First-principles data

harmonic transition-state theory on RPBE//rev-vdW-DF2 gives the reaction H2O2* → 2 OH* on Ir(111) precovered with 1.9 hfac per nm² (1.61 nm² cell, hfac: hexafluoroacetylacetonate) (remark: an adsorbed state may be short-lived; the saddle has no imaginary mode on a rigid slab; the saddle is mainly another motion than the bond's breaking; the reactant is unbound in this method, so this means little) a log10 of the forward rate coefficient in s⁻¹ at 200 °C of 11.7, a log10 of the forward rate coefficient in s⁻¹ at 300 °C of 11.8 and a log10 of the forward rate coefficient in s⁻¹ at 400 °C of 11.9.

harmonic transition-state theory on optB88-vdW//rev-vdW-DF2 predicts that the reaction H2* + Br* → HBr* + H* on Hf/N-terminated HfN(100) (remark: the same calculation in rev-vdW-DF2 missed its lab check on barriers; a lower path, on which other bonds change too, may exist; freeing the products takes more than this barrier; the path's real top is probably higher; probably too high; only an estimate, as no saddle converged; a reactant or product has no intact minimum) has a common logarithm of the rate constant of the forward reaction in s⁻¹ per site, at 200 °C and unit coverages of -7.2, a common logarithm of the rate constant of the forward reaction in s⁻¹ per site, at 300 °C and unit coverages of -3.8 and a common logarithm of the rate constant of the forward reaction in s⁻¹ per site, at 400 °C and unit coverages of -1.4.

harmonic transition-state theory on rev-vdW-DF2 gives the reaction Rh(Me-amd)(CO)2* → Rh(CH3NC(CH3)NCH2)(CO)2* + H* on Rh(111) precovered with 7.6 CO per nm² (1.57 nm² cell, Me-amd: N,N'-dimethylacetamidinate) (remark: this method missed its lab check on clean surfaces' barriers; may be too fast, as any rise to the separated fragments isn't counted) a log10 of the forward rate coefficient in s⁻¹ at 200 °C of 11.8, a log10 of the forward rate coefficient in s⁻¹ at 300 °C of 12.4 and a log10 of the forward rate coefficient in s⁻¹ at 400 °C of 12.8.

harmonic transition-state theory on r2SCAN+rVV10//rev-vdW-DF2 predicts that the surface reaction SiBr2Cl2_ads → SiBrCl2_ads + Br_ads on tetragonal MoSi2(110) terminated by both Mo and Si atoms (remark: the same calculation in rev-vdW-DF2 missed its lab check on barriers; the saddle has no imaginary mode on a rigid slab; the barrier may be too low, as DFT didn't follow the whole path) has a log10 of the forward rate coefficient in s⁻¹ at 200 °C of 9.8, a log10 of the forward rate coefficient in s⁻¹ at 300 °C of 10.3, a log10 of the forward rate coefficient in s⁻¹ at 400 °C of 10.6, a log10(k_rev/s⁻¹) at 300 °C, per site at unit coverages of 5.3 and a log10 of the reactive uptake coefficient per gas-surface collision at T = 300 °C of 0.0.